Calculated properties

hybrid DFT (HSE06) gives tetragonal Sr<sub>2</sub>Ga<sub>2</sub>GeO<sub>7</sub> (space group P-42<sub>1</sub>m, #113) a computed energy band gap of 4.79 eV.

DFT (r2SCAN) gives Pd5Be4Zn (space group P4/mmm) a computed energy band gap of 0.00 eV.

hybrid DFT (HSE06) predicts that orthorhombic Zn<sub>2</sub>SnSiN<sub>4</sub> (space group Pmn2<sub>1</sub>, #31) has a computed energy band gap of 2.59 eV.

r²SCAN+rVV10 predicts that CuMgInTe3 (space group C2221) has a computed energy band gap of 0.93 eV.